DFT results

Q: What does PBE give for Pt substituting for Fe in Fe2Ni [I4/mmm] (under -2% of biaxial strain in the (001) plane, 1 in 18)?
A: The ΔE_sub is -0.25 eV.

Task: estimate the PBE result for the (11-20) surface of LaAgO2 [R-3m] (5.8 Å film).
Answer: avg. NN distance r_NN 2.112 Å, film thickness measured between the outermost atomic centers 3.622 Å and minimum distance between any two atoms 2.040 Å

Task: estimate the r2SCAN result for a neutral Cr-on-Ti antisite defect (site 1 of 2) in C4CrTi4V [C2/m] (30-atom supercell).
Answer: density of states within about 0.4 eV of the Fermi energy 0.513 states/eV per atom

Q: What does MACE-MPA-0 (machine-learned potential) give for AsCoLi [P4/nmm]?
A: The ΔE_f is -0.50 eV atom⁻¹.

Q: What does r2SCAN+D3(BJ) give for a neutral As vacancy (site 2 of 5) in ordered InP0.375As0.625 [Pm] (supercell size: 32 atoms, reference: pure elements) (remark: doubtful: it includes the strain energy of another functional's geometry)?
A: The defect formation energy is 2.88 eV.

Task: estimate the PBE+D3(BJ) result for HfS2SnTe2 [Pm].
Answer: cell volume per atom 27.1 Å^3/atom

Q: What does r2SCAN give for CN2Nb3Ta3 [P3]?
A: The mass per unit volume is 11.74 g/cm3, the avg. NN distance r_NN is 2.164 Å, the unit cell dimension a is 5.335 Å, the lattice parameter c is 4.943 Å, the avg. distance from N to its 6 NNs is 2.167 Å and the avg. distance from C to its 6 NNs is 2.174 Å.

Q: What does HSE06@PBE give for a (100)-oriented surface of ordered Ge0.5Si0.5O2 [Cmmm] (9.2 Å thick film)?
A: The ionisation energy is 9.20 eV.

Q: What does PET-OMat-S (machine-learned potential) give for a (110)-oriented surface of CoFePd2 [Pmmm] (4.4 Å thick film)?
A: The surface formation energy is 1.53 J/m2.

Q: What does HSE06 give for a sheet of MoWS4 [C2/m] (1 layer)?
A: The CBM depth below vacuum is 3.92 eV.

Q: What does LDA give for a neutral Mg vacancy in antifluorite magnesium germanide (24-atom supercell)?
A: The total spin magnetic moment of the cell is 0.000 Bohr magnetons and the largest single-site spin moment (m_max) is 0.000 Bohr magnetons.

Task: estimate the PBE result for the (010) surface of In3PAsSb [Cm] (4.4 Å film).
Answer: CBM depth below vacuum 3.63 eV

Task: estimate the r2SCAN+D3(BJ) result for a neutral Cs vacancy in CsGaS2-mC16 [C2/c] (32-atom cell, from the pure elements) (remark: doubtful: it includes the strain energy of another functional's geometry).
Answer: defect formation energy 4.53 eV

Q: What does r2SCAN give for ordered Sn0.25Si0.75C [P-43m]?
A: The cell volume per atom is 11.6 Å^3/atom.

Q: What does LDA give for BiS2Sb3Te4 [Cm]?
A: The unit cell dimension a is 19.52 Å, the b-axis lattice constant is 4.148 Å, the lattice parameter c is 7.163 Å, the mass per unit volume is 6.648 g/cm3, the avg. NN distance r_NN is 2.841 Å and the angle between the a and c axes of the conventional cell is 98.25 degrees.

Task: estimate the r2SCAN result for Au at the Os position in B2 OsTi (1-in-16 replacement) (remark: doubtful: it includes the strain energy of another functional's geometry).
Answer: ΔE_sub 1.86 eV

Task: estimate the PET-MAD-S 1.6+D3(BJ) (machine-learned potential) result for Cd4S3Te3Zn2 [C2].
Answer: bulk modulus K 52 GPa

Task: estimate the PBE+D3(BJ) result for a neutral Ta self-interstitial in MoSe4Ta [P-6m2] (24-atom supercell).
Answer: density of states within about 0.4 eV of the Fermi energy 0.433 states/eV per atom

Q: What does MACE-MPA-0 (machine-learned potential) give for AsFe2S2Sb [P-1]?
A: The bulk modulus K is 126 GPa.

Task: estimate the PBEsol result for a (10-10) thin film of WN (tungsten mononitride) (~8 Å thick).
Answer: theoretical band gap 0.00 eV

Q: What does PBEsol give for AgAl8AuCu2 [C222]?
A: The mass per unit volume is 5.602 g/cm3, the avg. NN distance r_NN is 2.577 Å, the unit cell dimension a is 5.132 Å, the b-axis lattice constant is 8.601 Å, the lattice parameter c is 8.701 Å and the avg. distance from Au to its 10 NNs is 2.692 Å.

Task: estimate the MACE-MPA-0 (machine-learned potential) result for CeNi2GaAs [I4mm].
Answer: elastic tensor component C44 32.75 GPa

Task: estimate the PBE result for the (010) surface of Au3In2Sb [C2/m] (5.2 Å film).
Answer: work function Φ 4.29 eV

Task: estimate the PBE result for a neutral Fe-on-Pt antisite defect in L10 iron platinum [P4/mmm] (32-atom supercell at +1.6% (001) epitaxial strain).
Answer: mean outward relaxation of the nearest neighbours around the defect -0.026 Å and max. displacement of host atoms 0.037 Å